Calculated properties

We ran r²SCAN with HSE06 band edges on F on O's site in Mg2Mo3O8 (space group P63mc) (site 2a at 0 0 0.08, in the growth that favours it most) (remark: further charges may be stable) and found that its ΔEf(q = +1) with the Fermi energy at the VBM is -0.46 eV.
When a (110)-oriented lanthanum pyrosilicate surface (space group #12) (terminated by 2 O, with La beneath) is calculated with r²SCAN, the occupied surface-state energy referenced to the valence band top is 0.35 eV, the empty surface state depth below EC is 0.30 eV and the average surface stress (fxx + fyy)/2 (positive in tension) is 2.0 N/m.
When a (010)-oriented La4Zr3O12 surface (space group #2) (O-terminated, with ZrO beneath, from the bulk band edges) is calculated with HSE, the conduction band minimum below the vacuum level is 1.57 eV.
When a (001)-oriented monoclinic dibarium magnesium disilicate surface (O-terminated, with Ba and SiO beneath, from the bulk band edges) is calculated with HSE, the valence band maximum below the vacuum level is 7.11 eV.
When a (0001)-oriented Y2Co3Ni surface (space group #166) (terminated by half a layer of Ni, with Y beneath) is calculated with r²SCAN, the E_vac − EF is 2.94 eV.
When a (001)-oriented LaNiO3 surface (space group #62) (terminated by 2 O, with O beneath) is calculated with r²SCAN, the E_vac − EF is 5.66 eV.
When Se on As's site in SrCuAs (space group P63/mmc) (in the growth that favours it most) is calculated with r²SCAN with HSE06 band edges, the ΔEf(q = +1) with the Fermi energy at the VBM is 1.47 eV and the ΔEf(q = 0) with the Fermi energy at the VBM is 1.98 eV.
We ran r²SCAN on the (101) surface of Ni3Ge2 (space group Pmma) (ending in Ge over 2 Ni and, on the other side, ending in Ge over Ni) and found that its surface energy γ̄ (mean of top and bottom surfaces) is 1.67 J/m2 and its mean tensile surface stress τ (in-plane average) is 1.9 N/m.
We ran r²SCAN+U on a random alloy of VInO3 (space group C2/c) and found that its E_mix is 51.1 meV/atom, its alloy interaction parameter is 0.511 eV per shared site, its ρ is 6.19 g cm⁻³ and its relative volume deviation from Vegard's law is 0.6 %.
We ran r²SCAN with HSE06 band edges on nitrogen at the oxygen position (N_O) in SrTe3O8 (space group #84) (Wyckoff position 4j (0.32, 0.95, 0)) (remark: further charges may be stable) and found that its ZPL energy for electron capture by the 0 charge state is 2.34 eV, its reorganisation energy λ for electron capture by a centre of charge 0 is 1.20 eV, its ⟨ħω⟩ (e⁻ capture, initial q = 0) is 47 meV, its lower bound to the Huang-Rhys S factor for electron capture at a centre in charge state 0 is 25.5, its classical barrier for nonradiative electron capture in the 0 charge state is 0.27 eV and its emission peak energy for radiative electron capture in charge state 0 is 1.14 eV.
We ran r²SCAN on a (10-10)-oriented Y2PtSi3 surface (space group #191) (terminated by half a layer of Y, with 2 Si beneath) and found that its surface energy γ is 1.65 J/m2.
When a (10-10)-oriented β-quartz-type aluminum orthophosphate surface (terminated by half a layer of AlP, with 2 O beneath, from the bulk band edges) is calculated with HSE, the conduction band minimum below the vacuum level is 1.70 eV.
We ran PBE0 on boron at the beryllium position (B_Be) in wurtzite beryllia and found that its metastable E(-/2-) - E_VBM is 9.22 eV and its metastable E(2-/3-) - E_VBM is 8.36 eV.
When Cu2Mg3Cl8 (space group C2/m) is calculated with r²SCAN+rVV10, the Cu–Cl nearest-neighbor distance is 2.24 angstrom and the Mg–Cl nearest-neighbor distance is 2.49 angstrom.
When a vanadium vacancy (Vac_V) in BiZn2VO6 (space group #2) is calculated with r²SCAN with HSE06 band edges, the number of unpaired electrons (q = -3) is 0.00 and the number of unpaired electrons (q = -5) is 0.00.
We ran r²SCAN on the (010) surface of HfZr5N5 (space group C2/m) (ending in HfZr5N5 over HfZr5N5) and found that its average surface stress (fxx + fyy)/2 (positive in tension) is 3.6 N/m.